DFT results

the gas-phase ion-pair formation e⁻ + HMe-amd → CH3NHCNCH3⁺ + CH3⁻ + e⁻, parent molecule: N,N'-dimethylacetamidine by PBE0-D3(BJ)//ωB97X-D3(BJ) (remark: not checked against measurements) -> 0 K thermochemical limit for the reaction 9.52 eV
gas-phase dissociative ionization e⁻ + SnH3(OiPr) → SnH2(OiPr) + H⁺ + 2 e⁻ by r2SCAN-D4//ωB97X-D3(BJ) (remark: not checked against measurements) -> 0 K thermochemical limit for the reaction 16.57 eV
gas-phase dissociative electron attachment e⁻ + CrO2H(OiPr) → Cr(O)H(OiPr) + O⁻ by B2GP-PLYP-D3(BJ)//ωB97X-D3(BJ) (remark: not checked against measurements; the double hybrid and the other functionals disagree; spin-contaminated) -> 0 K thermochemical limit for the reaction 4.76 eV
the gas-phase dissociative electron attachment e⁻ + V(SH) → V + SH⁻ by PBE0-D3(BJ)//ωB97X-D3(BJ) (remark: not checked against measurements; a ground state's spin is unsure) -> 0 K thermochemical limit for the reaction 1.43 eV
gas-phase dissociative ionization e⁻ + NEtMe2 → CH3N(CH2)CH2CH3 + H⁺ + 2 e⁻, parent molecule: ethyldimethylamine by CCSD(T)//ωB97X-D3(BJ) -> 0 K thermochemical limit for the reaction 17.53 eV
SiHF⁺ formation from gas-phase SiHFBr (e⁻ + SiHFBr → SiHF⁺ + Br + 2e⁻) by r2SCAN-D4//ωB97X-D3(BJ) (remark: not checked against measurements) -> 0 K thermochemical limit for the reaction 12.28 eV
gas-phase ion-pair formation e⁻ + Zr(OEt)3 → Zr(OEt)2⁺ + OEt⁻ + e⁻ by r2SCAN-D4//ωB97X-D3(BJ) (remark: not checked against measurements) -> 0 K thermochemical limit for the reaction 9.06 eV
SnClI₂⁻ formation by electron attachment to gas-phase SnClI₃ with loss of a neutral iodine atom by PBE0-D3(BJ)//ωB97X-D3(BJ) (remark: not checked against measurements) -> 0 K thermochemical limit for the reaction -1.55 eV
gas-phase dissociative electron attachment e⁻ + Si(vinyl)F3 → SiF3⁻ + C2H3 by B2GP-PLYP-D3(BJ)//ωB97X-D3(BJ) (remark: not checked against measurements) -> 0 K thermochemical limit for the reaction 2.28 eV
gas-phase dissociative attachment (e + BH(NH₂)₂ → NH₂ + BH(NH₂)⁻) by r2SCAN-D4//ωB97X-D3(BJ) (remark: not checked against measurements) -> 0 K thermochemical limit for the reaction 5.53 eV
GeCl(NH₂)⁺ formation from gas-phase GeCl₂(NH₂) (e⁻ + GeCl₂(NH₂) → GeCl(NH₂)⁺ + Cl + 2e⁻) by PBE0-D3(BJ)//ωB97X-D3(BJ) (remark: not checked against measurements) -> 0 K thermochemical limit for the reaction 11.45 eV
the gas-phase dissociative electron attachment e⁻ + Mo(O)MeCl → MoOCl + CH3⁻ by ωB97M-V//ωB97X-D3(BJ) (remark: not checked against measurements) -> 0 K thermochemical limit for the reaction 2.76 eV
SnI⁺ formation from gas-phase SnFI (e⁻ + SnFI → SnI⁺ + F + 2e⁻) by PBE0-D3(BJ)//ωB97X-D3(BJ) (remark: not checked against measurements) -> 0 K thermochemical limit for the reaction 11.85 eV
gas-phase dissociative attachment (e + InH(OH₂) → H₂O + InH⁻) by ωB97M-V//ωB97X-D3(BJ) (remark: not checked against measurements) -> 0 K thermochemical limit for the reaction 0.01 eV
gas-phase dissociative electron attachment e⁻ + Zr(NMe2)2(OH) → Zr(NMe2)(OH) + NMe2⁻ by r2SCAN-D4//ωB97X-D3(BJ) (remark: not checked against measurements; a ground state's spin is unsure) -> 0 K thermochemical limit for the reaction 3.44 eV
electron-impact dissociative attachment of COS gas forming CS and O⁻ by PBE0-D3(BJ)//ωB97X-D3(BJ) (remark: not checked against measurements) -> 0 K thermochemical limit for the reaction 5.84 eV
the gas-phase dissociative electron attachment e⁻ + FeCpCl(CO)2 → FeCp(CO)2 + Cl⁻ by PBE0-D3(BJ)//ωB97X-D3(BJ) (remark: not checked against measurements) -> 0 K thermochemical limit for the reaction -0.65 eV
the gas-phase dissociative ionization e⁻ + CoCp(CO)(N2) → CoCp(CO)⁺ + N2 + 2 e⁻ by B2GP-PLYP-D3(BJ)//ωB97X-D3(BJ) (remark: not checked against measurements; a ground state's spin is unsure) -> 0 K thermochemical limit for the reaction 8.84 eV
gas-phase dissociative attachment (e + SiH(SiH₃)₂ → SiH₃ + SiH₃SiH⁻) by B2GP-PLYP-D3(BJ)//ωB97X-D3(BJ) (remark: not checked against measurements) -> 0 K thermochemical limit for the reaction 1.05 eV
gas-phase DI process e⁻ + GaH(NH₂) → 2e⁻ + GaH⁺ + NH₂ by r2SCAN-D4//ωB97X-D3(BJ) (remark: not checked against measurements) -> 0 K thermochemical limit for the reaction 10.62 eV
the gas-phase dissociative ionization e⁻ + SnCl4(py) → SnCl3(py)⁺ + Cl + 2 e⁻, py: pyridine by PBE0-D3(BJ)//ωB97X-D3(BJ) (remark: not checked against measurements) -> 0 K thermochemical limit for the reaction 9.73 eV
electron-impact dissociative attachment of MoF₃Cl₃ gas forming MoF₃Cl₂ and Cl⁻ by PBE0-D3(BJ)//ωB97X-D3(BJ) (remark: not checked against measurements) -> 0 K thermochemical limit for the reaction -1.90 eV
reaction Ru(OH)₂(g) + e⁻ → Ru(OH)(g) + OH⁺(g) + 2e⁻ by PBE0-D3(BJ)//ωB97X-D3(BJ) (remark: not checked against measurements) -> 0 K thermochemical limit for the reaction 16.90 eV
the gas-phase dissociative ionization e⁻ + SiBr2I → SiBrI⁺ + Br + 2 e⁻ by PBE0-D3(BJ)//ωB97X-D3(BJ) (remark: not checked against measurements) -> 0 K thermochemical limit for the reaction 11.23 eV